Simulation summary

indium antimonide (In<sub>5</sub>Sb) in Cmmm, #65 / a learned potential, harmonic, on a structure that the potential relaxed and DFT didn't / frequency of the softest zone-centre optic mode with a machine-learning interatomic potential (negative when imaginary) -14 cm⁻¹ / ω<sub>max</sub>(Γ) (MLIP, no LO-TO splitting) 128 cm⁻¹ / lowest phonon frequency at cell-doubling wavevectors from a machine-learning potential (negative if imaginary) -19 cm⁻¹ / wavenumber of the largest imaginary mode from a machine-learned force field (written as negative, 0 if absent) -19 cm⁻¹ / phonon ω<sub>max</sub> (MLIP) 137 cm⁻¹
palladium silver hydride (Pd<sub>2</sub>AgH<sub>2</sub>) in I4/mmm, #139, element: H / PET-OMAD, harmonic (on a structure that the potential relaxed and DFT didn't) / frequency of the softest zone-centre optic mode with a machine-learning interatomic potential (negative when imaginary) 88 cm⁻¹ / ω<sub>max</sub>(Γ) (MLIP, no LO-TO splitting) 553 cm⁻¹ / lowest phonon frequency at cell-doubling wavevectors from a machine-learning potential (negative if imaginary) 48 cm⁻¹ / wavenumber of the largest imaginary mode from a machine-learned force field (written as negative, 0 if absent) 0 cm⁻¹ / phonon ω<sub>max</sub> (MLIP) 737 cm⁻¹ / average vibrational frequency calculated with a machine-learned force field 279 cm⁻¹
Ti<sub>8</sub>Nd<sub>8</sub>O<sub>19</sub>Se<sub>9</sub> in Pmmm, #47 / a learned potential, harmonic, on a structure that the potential relaxed and DFT didn't / frequency of the softest zone-centre optic mode with a machine-learning interatomic potential (negative when imaginary) -77 cm⁻¹ / ω<sub>max</sub>(Γ) (MLIP, no LO-TO splitting) 888 cm⁻¹ / lowest phonon frequency at cell-doubling wavevectors from a machine-learning potential (negative if imaginary) -77 cm⁻¹ / wavenumber of the largest imaginary mode from a machine-learned force field (written as negative, 0 if absent) -77 cm⁻¹ / phonon ω<sub>max</sub> (MLIP) 902 cm⁻¹
Na10BaP4O16 in P-421c / PET-MAD, harmonic, on a structure that the potential relaxed and DFT didn't / frequency of the softest zone-centre optic mode with a machine-learning interatomic potential (negative when imaginary) -24 cm⁻¹ / ω<sub>max</sub>(Γ) (MLIP, no LO-TO splitting) 1075 cm⁻¹ / lowest phonon frequency at cell-doubling wavevectors from a machine-learning potential (negative if imaginary) -19 cm⁻¹ / wavenumber of the largest imaginary mode from a machine-learned force field (written as negative, 0 if absent) -24 cm⁻¹ / phonon ω<sub>max</sub> (MLIP) 1096 cm⁻¹
LiH<sub>3</sub>SO<sub>5</sub> in R3, #146 / a learned potential, harmonic, on a structure that the potential relaxed and DFT didn't / frequency of the softest zone-centre optic mode with a machine-learning interatomic potential (negative when imaginary) 16 cm⁻¹ / ω<sub>max</sub>(Γ) (MLIP, no LO-TO splitting) 3037 cm⁻¹ / lowest phonon frequency at cell-doubling wavevectors from a machine-learning potential (negative if imaginary) -30 cm⁻¹ / wavenumber of the largest imaginary mode from a machine-learned force field (written as negative, 0 if absent) -30 cm⁻¹ / phonon ω<sub>max</sub> (MLIP) 3079 cm⁻¹
ScPdZn in P-62m / a learned potential, harmonic, on a structure that the potential relaxed and DFT didn't / frequency of the softest zone-centre optic mode with a machine-learning interatomic potential (negative when imaginary) 79 cm⁻¹ / ω<sub>max</sub>(Γ) (MLIP, no LO-TO splitting) 220 cm⁻¹ / lowest phonon frequency at cell-doubling wavevectors from a machine-learning potential (negative if imaginary) 29 cm⁻¹ / wavenumber of the largest imaginary mode from a machine-learned force field (written as negative, 0 if absent) 0 cm⁻¹ / phonon ω<sub>max</sub> (MLIP) 236 cm⁻¹ / average vibrational frequency calculated with a machine-learned force field 145 cm⁻¹
Sc2NiIrH in P4/mmm, element: H / a learned potential, harmonic, on a structure that the potential relaxed and DFT didn't / frequency of the softest zone-centre optic mode with a machine-learning interatomic potential (negative when imaginary) 110 cm⁻¹ / ω<sub>max</sub>(Γ) (MLIP, no LO-TO splitting) 1623 cm⁻¹ / lowest phonon frequency at cell-doubling wavevectors from a machine-learning potential (negative if imaginary) 64 cm⁻¹ / wavenumber of the largest imaginary mode from a machine-learned force field (written as negative, 0 if absent) 0 cm⁻¹ / phonon ω<sub>max</sub> (MLIP) 1662 cm⁻¹ / average vibrational frequency calculated with a machine-learned force field 354 cm⁻¹
YCuSb2 in P4/nmm, element: Sb / a learned potential, harmonic, on a structure that the potential relaxed and DFT didn't / frequency of the softest zone-centre optic mode with a machine-learning interatomic potential (negative when imaginary) 49 cm⁻¹ / ω<sub>max</sub>(Γ) (MLIP, no LO-TO splitting) 186 cm⁻¹ / lowest phonon frequency at cell-doubling wavevectors from a machine-learning potential (negative if imaginary) 32 cm⁻¹ / wavenumber of the largest imaginary mode from a machine-learned force field (written as negative, 0 if absent) 0 cm⁻¹ / phonon ω<sub>max</sub> (MLIP) 191 cm⁻¹ / average vibrational frequency calculated with a machine-learned force field 124 cm⁻¹
LaPdPt<sub>2</sub>Ag<sub>2</sub> intermetallic in Cmmm, #65, element: La / PET-MAD, harmonic (on a structure that the potential relaxed and DFT didn't) / frequency of the softest zone-centre optic mode with a machine-learning interatomic potential (negative when imaginary) 29 cm⁻¹ / ω<sub>max</sub>(Γ) (MLIP, no LO-TO splitting) 246 cm⁻¹ / lowest phonon frequency at cell-doubling wavevectors from a machine-learning potential (negative if imaginary) -22 cm⁻¹ / wavenumber of the largest imaginary mode from a machine-learned force field (written as negative, 0 if absent) -22 cm⁻¹ / phonon ω<sub>max</sub> (MLIP) 252 cm⁻¹
SrCaIBr3 in P21 / a learned potential, harmonic, on a structure that the potential relaxed and DFT didn't / frequency of the softest zone-centre optic mode with a machine-learning interatomic potential (negative when imaginary) 31 cm⁻¹ / ω<sub>max</sub>(Γ) (MLIP, no LO-TO splitting) 196 cm⁻¹ / lowest phonon frequency at cell-doubling wavevectors from a machine-learning potential (negative if imaginary) 26 cm⁻¹ / wavenumber of the largest imaginary mode from a machine-learned force field (written as negative, 0 if absent) 0 cm⁻¹ / phonon ω<sub>max</sub> (MLIP) 234 cm⁻¹ / average vibrational frequency calculated with a machine-learned force field 104 cm⁻¹
barium indium telluride (BaIn<sub>2</sub>Te<sub>4</sub>) in I422, #97, element: Ba / PET-OMAD, harmonic (on a structure that the potential relaxed and DFT didn't) / frequency of the softest zone-centre optic mode with a machine-learning interatomic potential (negative when imaginary) 32 cm⁻¹ / ω<sub>max</sub>(Γ) (MLIP, no LO-TO splitting) 188 cm⁻¹ / lowest phonon frequency at cell-doubling wavevectors from a machine-learning potential (negative if imaginary) 24 cm⁻¹ / wavenumber of the largest imaginary mode from a machine-learned force field (written as negative, 0 if absent) 0 cm⁻¹ / phonon ω<sub>max</sub> (MLIP) 189 cm⁻¹ / average vibrational frequency calculated with a machine-learned force field 91 cm⁻¹
SrMg<sub>5</sub>Sn<sub>3</sub> intermetallic in P4/mmm, #123, element: Sr / a learned potential, harmonic, on a structure that the potential relaxed and DFT didn't / frequency of the softest zone-centre optic mode with a machine-learning interatomic potential (negative when imaginary) 60 cm⁻¹ / ω<sub>max</sub>(Γ) (MLIP, no LO-TO splitting) 267 cm⁻¹ / lowest phonon frequency at cell-doubling wavevectors from a machine-learning potential (negative if imaginary) 24 cm⁻¹ / wavenumber of the largest imaginary mode from a machine-learned force field (written as negative, 0 if absent) 0 cm⁻¹ / phonon ω<sub>max</sub> (MLIP) 291 cm⁻¹ / average vibrational frequency calculated with a machine-learned force field 140 cm⁻¹